{"formula": "Al4GeO8", "sg": "C2/m", "case": "V_Al^{0} (4-fold site), 26-atom cell, from the pure elements", "xc": "DFT (PBEsol)", "defect formation energy [eV]": 12.23}